Relaxed structures from a DFT study of Al(Me-amd)I adsorbed on Al/Cu-terminated θ-CuAl2(101)

They can include metastable forms and reference structures, such as a clean host or a free molecule. Learned potentials proposed many of the starting structures, and made any amorphous part.

A slab (Al49C4Cu24H9IN2), relaxed in rev-vdW-DF2 with the first 30 atoms held:
89
Lattice="12.0884 0 0 -3.0221 11.6434 0 0 0 25" pbc="T T F"
Al 3.979 2.763 6
Al 10.023 2.763 6
Al 0.957 6.644 6
Al 7.001 6.644 6
Al -2.065 10.525 6
Al 3.979 10.525 6
Cu 0 1.254 6.348
Cu 6.044 1.254 6.348
Cu 3.022 5.135 6.348
Cu 9.066 5.135 6.348
Cu 0 9.016 6.348
Cu 6.044 9.016 6.348
Al 0.957 3.626 6.696
Al 7.001 3.626 6.696
Al 3.979 7.507 6.696
Al 10.023 7.507 6.696
Al 0.957 11.388 6.696
Al 7.001 11.388 6.696
Al 2.065 1.235 7.896
Al 8.11 1.235 7.896
Al -0.957 5.116 7.896
Al 5.088 5.116 7.896
Al 2.065 8.997 7.896
Al 8.11 8.997 7.896
Cu 3.022 3.607 8.244
Cu 9.066 3.607 8.244
Cu 0 7.488 8.244
Cu 6.044 7.488 8.244
Cu 3.022 11.369 8.244
Cu 9.066 11.369 8.244
Al 5.063 2.068 8.586
Al 11.11 2.078 8.59
Al 2.049 5.966 8.592
Al 8.101 5.979 8.572
Al -0.972 9.845 8.59
Al 5.063 9.841 8.575
Al 6.989 3.596 9.701
Al 7.022 11.306 9.727
Al 0.959 3.564 9.756
Al 10.044 7.447 9.762
Al 3.991 7.466 9.752
Al 0.972 11.316 9.767
Cu 2.994 2.038 10.143
Cu -0.005 5.918 10.144
Cu 6.016 5.942 10.117
Cu 9.06 9.793 10.147
Cu 9.043 2.052 10.17
Cu 3.008 9.796 10.158
Al 0.974 0.474 10.509
Al 7.014 0.466 10.521
Al 3.957 4.395 10.468
Al 10.053 4.37 10.498
Al 0.978 8.239 10.508
Al 7.008 8.251 10.506
Al 5.032 2.005 11.581
Al 11.111 1.986 11.62
Al 8.075 5.866 11.582
Al 5.047 9.736 11.647
Al 2.002 5.865 11.687
Al -1.001 9.744 11.653
Cu 6.047 4.338 11.938
Cu 3.053 0.421 12.036
Cu 9.124 0.385 11.962
Cu 0.018 4.294 12.046
Cu 9.086 8.167 12.037
Cu 3.054 8.168 12.053
Al 1.677 2.519 12.349
Al 7.704 2.535 12.296
Al -1.347 6.387 12.331
Al 4.669 6.353 12.348
Al 7.708 10.242 12.346
Al 1.64 10.239 12.352
Al 6.136 4.016 14.229
N 7.615 2.591 14.383
H 6.796 0.658 14.456
H 10.484 3.657 14.653
H 8.524 0.702 14.867
H 8.014 6.74 14.869
C 7.569 1.239 14.981
C 8.399 3.553 15.035
N 7.744 4.684 15.115
C 9.805 3.31 15.458
H 9.996 2.241 15.607
C 8.29 5.946 15.579
H 9.385 5.927 15.658
I 4.311 3.482 15.9
H 7.293 1.3 16.045
H 10.06 3.858 16.374
H 7.853 6.194 16.558

A slab (Al49C4Cu24H9IN2), relaxed in rev-vdW-DF2 with the first 30 atoms held:
89
Lattice="12.0884 0 0 -3.0221 11.6434 0 0 0 25" pbc="T T F"
Al 3.979 2.763 6
Al 10.023 2.763 6
Al 0.957 6.644 6
Al 7.001 6.644 6
Al -2.065 10.525 6
Al 3.979 10.525 6
Cu 0 1.254 6.348
Cu 6.044 1.254 6.348
Cu 3.022 5.135 6.348
Cu 9.066 5.135 6.348
Cu 0 9.016 6.348
Cu 6.044 9.016 6.348
Al 0.957 3.626 6.696
Al 7.001 3.626 6.696
Al 3.979 7.507 6.696
Al 10.023 7.507 6.696
Al 0.957 11.388 6.696
Al 7.001 11.388 6.696
Al 2.065 1.235 7.896
Al 8.11 1.235 7.896
Al -0.957 5.116 7.896
Al 5.088 5.116 7.896
Al 2.065 8.997 7.896
Al 8.11 8.997 7.896
Cu 3.022 3.607 8.244
Cu 9.066 3.607 8.244
Cu 0 7.488 8.244
Cu 6.044 7.488 8.244
Cu 3.022 11.369 8.244
Cu 9.066 11.369 8.244
Al 5.081 2.099 8.577
Al 11.108 2.083 8.586
Al 2.036 5.957 8.572
Al 8.095 5.964 8.591
Al -0.972 9.835 8.591
Al 5.058 9.843 8.589
Al 3.997 7.425 9.719
Al 0.95 11.369 9.707
Al 0.965 3.576 9.753
Al 7.024 3.563 9.765
Al 10.04 7.433 9.771
Al 7.005 11.328 9.752
Cu 9.055 2.037 10.147
Cu 2.996 2.064 10.121
Cu 6.037 5.909 10.145
Cu 9.041 9.798 10.139
Cu -0.017 5.906 10.156
Cu 2.99 9.82 10.182
Al 0.942 0.512 10.475
Al 7.011 0.501 10.5
Al 3.987 4.364 10.515
Al 10.039 4.356 10.509
Al 0.971 8.207 10.503
Al 7.034 8.224 10.5
Al 5.037 1.995 11.627
Al 5.069 9.736 11.586
Al -1.007 9.768 11.57
Al 11.066 1.982 11.668
Al 2.019 5.841 11.653
Al 8.066 5.864 11.657
Cu 9.079 0.407 12.033
Cu 3.023 0.459 11.954
Cu 6.071 4.291 12.037
Cu 3.067 8.128 11.953
Cu 9.107 8.186 12.044
Cu 0.025 4.283 12.055
Al 4.689 6.365 12.343
Al 1.617 10.249 12.273
Al 7.697 10.258 12.333
Al 1.632 2.466 12.356
Al 7.699 2.489 12.354
Al -1.38 6.354 12.351
Al 3.579 0.483 14.214
N 1.775 10.476 14.334
H 3.822 10.956 14.272
H 1.317 7.8 14.684
H 3.5 9.287 14.805
C 3.144 10.327 14.869
C 0.745 9.822 15.023
H -1.979 9.326 15.06
N -0.292 10.612 15.13
C 0.861 8.412 15.482
H -2.304 11.03 15.462
C -1.601 10.202 15.613
H -0.114 7.99 15.755
I 4.343 2.195 15.916
H 3.182 10.676 15.913
H 1.528 8.352 16.357
H -1.564 9.965 16.687

A slab (Al49C4Cu24H9IN2), relaxed in rev-vdW-DF2 with the first 30 atoms held:
89
Lattice="12.0884 0 0 -3.0221 11.6434 0 0 0 25" pbc="T T F"
Al 3.979 2.763 6
Al 10.023 2.763 6
Al 0.957 6.644 6
Al 7.001 6.644 6
Al -2.065 10.525 6
Al 3.979 10.525 6
Cu 0 1.254 6.348
Cu 6.044 1.254 6.348
Cu 3.022 5.135 6.348
Cu 9.066 5.135 6.348
Cu 0 9.016 6.348
Cu 6.044 9.016 6.348
Al 0.957 3.626 6.696
Al 7.001 3.626 6.696
Al 3.979 7.507 6.696
Al 10.023 7.507 6.696
Al 0.957 11.388 6.696
Al 7.001 11.388 6.696
Al 2.065 1.235 7.896
Al 8.11 1.235 7.896
Al -0.957 5.116 7.896
Al 5.088 5.116 7.896
Al 2.065 8.997 7.896
Al 8.11 8.997 7.896
Cu 3.022 3.607 8.244
Cu 9.066 3.607 8.244
Cu 0 7.488 8.244
Cu 6.044 7.488 8.244
Cu 3.022 11.369 8.244
Cu 9.066 11.369 8.244
Al 5.089 2.098 8.59
Al 11.112 2.088 8.586
Al 8.077 5.946 8.584
Al 2.074 5.96 8.621
Al -0.988 9.84 8.593
Al 5.085 9.863 8.585
Al 4.004 7.48 9.718
Al 10.004 7.456 9.726
Al 0.957 11.34 9.745
Al 0.966 3.557 9.76
Al 7.007 3.594 9.834
Al 7.02 11.339 9.76
Cu 3.001 2.038 10.133
Cu 0.003 5.923 10.119
Cu 2.989 9.819 10.119
Cu 9.051 2.051 10.152
Cu 6.079 5.916 10.211
Cu 9.033 9.808 10.161
Al 0.945 0.506 10.513
Al 7.019 0.48 10.467
Al 3.995 4.383 10.519
Al 7.03 8.198 10.504
Al 0.947 8.277 10.483
Al 10.015 4.408 10.555
Al 5.017 1.961 11.623
Al 11.095 2.03 11.631
Al 5.012 9.751 11.63
Al 2.074 5.924 11.699
Al -1.007 9.769 11.653
Al 8.136 5.81 11.807
Cu 3.023 0.421 12.026
Cu 9.105 0.408 12.027
Cu 0.058 4.35 12.032
Cu 3.002 8.218 11.975
Cu 9.09 8.218 12.059
Cu 5.92 4.31 12.197
Al 7.612 2.408 12.307
Al 1.666 2.523 12.343
Al -1.145 6.614 12.256
Al 4.881 6.678 12.264
Al 1.664 10.298 12.342
Al 7.637 10.195 12.353
N 7.751 5.714 13.782
C 6.286 5.464 13.947
N 5.769 6.917 13.94
Al 7.608 7.667 13.956
H 8.623 3.83 14.3
H 9.709 5.239 14.368
C 8.679 4.904 14.574
H 4.555 8.38 14.831
H 3.916 6.736 15.024
C 4.841 7.336 15.022
H 6.329 3.677 15.154
H 4.802 4.559 15.224
C 5.893 4.684 15.184
H 8.493 5.008 15.654
H 5.317 7.282 16.011
H 6.221 5.178 16.116
I 8.237 8.475 16.293

A slab (Al49C4Cu24H9IN2), relaxed in rev-vdW-DF2 with the first 30 atoms held:
89
Lattice="12.0884 0 0 -3.0221 11.6434 0 0 0 25" pbc="T T F"
Al 3.979 2.763 6
Al 10.023 2.763 6
Al 0.957 6.644 6
Al 7.001 6.644 6
Al -2.065 10.525 6
Al 3.979 10.525 6
Cu 0 1.254 6.348
Cu 6.044 1.254 6.348
Cu 3.022 5.135 6.348
Cu 9.066 5.135 6.348
Cu 0 9.016 6.348
Cu 6.044 9.016 6.348
Al 0.957 3.626 6.696
Al 7.001 3.626 6.696
Al 3.979 7.507 6.696
Al 10.023 7.507 6.696
Al 0.957 11.388 6.696
Al 7.001 11.388 6.696
Al 2.065 1.235 7.896
Al 8.11 1.235 7.896
Al -0.957 5.116 7.896
Al 5.088 5.116 7.896
Al 2.065 8.997 7.896
Al 8.11 8.997 7.896
Cu 3.022 3.607 8.244
Cu 9.066 3.607 8.244
Cu 0 7.488 8.244
Cu 6.044 7.488 8.244
Cu 3.022 11.369 8.244
Cu 9.066 11.369 8.244
Al 5.045 2.058 8.576
Al 11.126 2.092 8.58
Al 2.058 5.976 8.606
Al 8.084 5.963 8.582
Al -0.994 9.836 8.599
Al 5.048 9.845 8.574
Al 7.016 3.532 9.678
Al 0.967 11.317 9.748
Al 6.996 11.327 9.707
Al 0.966 3.581 9.766
Al 3.977 7.519 9.75
Al 9.995 7.456 9.779
Cu 2.991 2.017 10.147
Cu 9.065 2.048 10.116
Cu 6.036 5.926 10.129
Cu 9.032 9.769 10.136
Cu -0.044 5.938 10.152
Cu 3.026 9.809 10.223
Al 0.949 0.479 10.501
Al 7.034 0.472 10.521
Al 4.007 4.291 10.492
Al 10.025 4.389 10.505
Al 0.972 8.246 10.529
Al 6.861 8.359 10.529
Al 11.101 2.031 11.64
Al 2.006 5.848 11.61
Al 8.049 5.852 11.613
Al 5.037 1.916 11.654
Al -1.06 9.716 11.679
Cu 6.093 4.203 11.899
Al 5.026 9.873 11.878
Cu 2.987 0.411 12.04
Cu 9.141 0.487 11.986
Cu 0.001 4.326 12.042
Al 4.694 6.381 12.123
Cu 3.001 8.16 12.138
Cu 8.865 8.187 12.157
Al 7.912 10.515 12.245
Al 1.667 2.537 12.339
Al 7.74 2.508 12.329
Al 1.608 10.3 12.323
Al -1.398 6.448 12.352
Al 6.801 8.324 13.738
N 5.298 6.995 13.809
N 5.079 9.337 13.782
C 4.232 8.107 13.869
H 6.136 5.264 14.648
H 3.802 10.824 14.635
H 5.532 11.229 14.56
C 4.821 10.412 14.755
H 4.383 5.4 14.927
C 5.325 5.971 14.885
H 2.738 7.086 15.046
C 3.333 8.009 15.085
H 2.623 8.846 15.105
H 4.957 10.07 15.791
H 5.533 6.412 15.87
H 3.904 8.015 16.03
I 7.888 8.376 16.065

A slab (Al49C4Cu24H9IN2), relaxed in rev-vdW-DF2 with the first 30 atoms held:
89
Lattice="12.0884 0 0 -3.0221 11.6434 0 0 0 25" pbc="T T F"
Al 3.979 2.763 6
Al 10.023 2.763 6
Al 0.957 6.644 6
Al 7.001 6.644 6
Al -2.065 10.525 6
Al 3.979 10.525 6
Cu 0 1.254 6.348
Cu 6.044 1.254 6.348
Cu 3.022 5.135 6.348
Cu 9.066 5.135 6.348
Cu 0 9.016 6.348
Cu 6.044 9.016 6.348
Al 0.957 3.626 6.696
Al 7.001 3.626 6.696
Al 3.979 7.507 6.696
Al 10.023 7.507 6.696
Al 0.957 11.388 6.696
Al 7.001 11.388 6.696
Al 2.065 1.235 7.896
Al 8.11 1.235 7.896
Al -0.957 5.116 7.896
Al 5.088 5.116 7.896
Al 2.065 8.997 7.896
Al 8.11 8.997 7.896
Cu 3.022 3.607 8.244
Cu 9.066 3.607 8.244
Cu 0 7.488 8.244
Cu 6.044 7.488 8.244
Cu 3.022 11.369 8.244
Cu 9.066 11.369 8.244
Al 5.075 2.085 8.594
Al 11.109 2.072 8.592
Al 2.057 5.967 8.578
Al 8.107 5.966 8.621
Al -0.968 9.846 8.614
Al 5.053 9.84 8.607
Al 0.97 3.562 9.73
Al 7.009 3.572 9.759
Al 3.969 7.463 9.769
Al 10.033 7.466 9.764
Al 0.974 11.339 9.765
Al 7.006 11.328 9.761
Cu 3.004 2.046 10.135
Cu 9.055 2.046 10.14
Cu -0.008 5.924 10.125
Cu 6.038 5.936 10.146
Cu 2.985 9.816 10.205
Cu 9.049 9.822 10.153
Al 0.949 0.52 10.493
Al 7.005 0.506 10.521
Al 4.023 4.365 10.502
Al 10.034 4.407 10.541
Al 0.934 8.299 10.481
Al 7 8.271 10.506
Al 5.041 2.011 11.649
Al 2.048 5.841 11.585
Al 11.076 2.001 11.67
Al 8.11 5.921 11.682
Al 5.026 9.729 11.666
Al -0.992 9.788 11.696
Cu 3.033 0.431 11.997
Cu 9.077 0.426 12.035
Cu 0.037 4.301 11.987
Cu 6.08 4.335 12.044
Cu 9.062 8.214 12.027
Cu 2.941 8.166 12.082
Al 7.763 2.584 12.316
Al 4.731 6.473 12.33
Al -1.042 6.766 12.301
Al 1.665 2.508 12.354
Al 7.699 10.289 12.367
Al 1.759 10.385 12.484
Al 1.058 7.777 13.713
H 6.904 0.039 14.047
N 2.059 10.706 14.372
C 6.115 0 14.813
H 5.728 1.026 14.939
N 0.403 9.19 14.876
H -1.291 8.002 15.207
C 1.146 10.247 15.235
I 1.867 6.053 15.509
C -0.775 8.849 15.681
H -1.488 9.687 15.726
H 3.565 11.316 15.752
C 0.902 10.914 16.557
H -0.125 11.312 16.576
H 4.611 0.102 16.738
H -0.502 8.545 16.704
H 0.985 10.191 17.382
